Within HSE06+D3(BJ), a sheet of NbMn2S6 (space group C2/m) (1 layer) (remark: doubtful: the cells may be in different spin or electronic states, so their differences needn't come from the stated change) is found to have a density of states N(E) averaged over approximately E$_F$ ± 0.2 eV of 0.221 states/eV per atom and a spin polarization near E$_F$ of 46.92 %.
Within r2SCAN+rVV10, WPO$_4$F (space group No. 15) is found to have a density of states N(E) averaged over approximately E$_F$ ± 0.4 eV of 0.654 states/eV per atom.
Pd2ZnIn (space group Fm-3m) was studied in r²SCAN, where its density of states N(E) averaged over approximately E$_F$ ± 0.2 eV equals 0.346 states/eV per atom and its mean carrier speed at the Fermi energy equals 10.35 10⁵ m/s.
The Mg$_{\mathrm{Y}}$ defect in YHOS (space group No. 11) (1/8 substitution) was studied in r²SCAN, where its cell length a equals 5.416 Å, its unit-cell edge length b equals 3.862 Å, its c equals 6.369 Å, its ⟨d$_{NN}$⟩ (dopant site, 3-fold coordination) equals 2.116 Å and its change in average atomic volume equals -1.200 %.
The (100) surface of SrZn3 (space group Pmmn) (10.7 Å film) was studied in LDA (remark: doubtful: it includes the strain energy of another functional's geometry), where its surface energy σ equals 0.96 J m⁻².
Within GGA-PBEsol, the S$_{\mathrm{Br}}$ defect (site 2 of 5) in CsHf$_2$Br$_9$ (space group No. 13) (1/36 substitution) is found to have a substitutional energy of 2.42 eV.
Within MACE-MPA-0 (machine-learned potential), IrInO$_4$ (space group No. 14) is found to have a ΔE$_f$ of -1.20 eV/atom.
Within r2SCAN+rVV10, RhNi$_2$Al$_3$ (space group No. 123) is found to have a volume of 12.2 Å^3/atom.
Within r2SCAN+D3(BJ)-ATM, the Pt$_{\mathrm{Cu}}$ defect in CuPS$_3$ (space group No. 136) (12.5% Pt doping) is found to have a total spin moment m$_s$ of the cell of 1 μB and a largest local magnetic moment (spin contribution) of 0.341 μB.
The V$_{\mathrm{Cu}}^{0}$ defect (site 2 of 2) in TaRhCu$_2$ (space group No. 119) (36-atom simulation cell) was studied in r2SCAN+SOC, where its density of states N(E) averaged over approximately E$_F$ ± 0.4 eV equals 0.519 states/eV per atom.
Within HSE06, the Ag$_{\mathrm{Ti}}$ defect in L12 TiPt$_3$ (space group No. 221) (1/8 substitution) (remark: doubtful) is found to have a substitutional energy of 2.71 eV.
V$_2$CdCl$_6$ (space group No. 12) was studied in rMS-RPBEl (remark: not the ground state), where its largest local magnetic moment (spin contribution) equals 2.664 μB.